First-principles data

At the HSE06 level, Ni6InBi [P4/mmm] shows a calculated bandgap energy of 0.00 eV.